According to r2SCAN+rVV10, Sn$_3$Se$_2$Te (space group P-3m1, #164) has a bulk modulus K of 52 GPa.
According to Stillinger-Weber (force field), CdHg$_2$ZnS$_4$ (space group P1, #1) has a polycrystalline shear wave velocity of 2.094 km/s and a θ$_D$ from the mean sound velocity of 243.3 K.
At the DFT-PBEsol level, Ba$_2$CaAs$_2$ (space group Ibam, #72) shows an atomic volume of 34.8 Å3/atom.
At the DFT-r2SCAN level, K$_2$NbBr$_4$I$_2$ (space group I4/mmm, #139) shows an atomic volume of 35.3 Å3/atom.
According to BLYP, LaSnO (space group P4/nmm, #129) has a DOS near E$_F$ (about ±0.2 eV) of 0.285 states/eV per atom.
According to PET-OMat-S (machine-learned potential), TaWN$_2$ (space group P-6m2, #187) ((0001) plane strained biaxially by -3.6%) has a strain energy E$_s$ of 53.11 meV/atom and an average in-plane stress (σ$_{xx}$ + σ$_{yy}$)/2 (tensile > 0) of -22.98 GPa.
According to TM, Sn2VSe4Te2 (space group P3m1) has a DOS near E$_F$ (about ±0.2 eV) of 0.628 states/eV per atom.
At the DFT-r2SCAN level, CrV$_2$WN$_4$ (space group P-6m2, #187) (9% unlike-species pairs, P-6m2 ordering) shows an atomic volume of 8.9 Å3/atom.
At the PBE0 level, PbZn$_5$S$_4$Se$_2$ (space group P3m1, #156) shows a calculated smallest valence-to-conduction band gap at the same k-point of 2.411 eV.
According to DFT-PBEsol, NbC (space group P-6m2) has a bulk modulus K of 287 GPa. In experiments on NbC (Fm-3m), the bulk modulus is 300 GPa (ultrasonic).
At the DFT-PBEsol level, Mg$_5$Pd$_4$Pt (space group P4/mmm, #123) shows an atomic volume of 15.5 Å3/atom.
At the DFT-r2SCAN level, Ni4BSi (space group P4/mmm) shows an atomic volume of 10.7 Å3/atom.